First-principles data

Y3Os (space group Pnma) was studied in GGA-PBEsol, where its fully quasi-harmonic average linear thermal expansivity at 300 K using the PBEsol functional equals 8.9 10⁻⁶/K and its fraction of the positive thermal expansion canceled by negative-Grüneisen modes at 300 K (PBEsol) equals 0.0 %.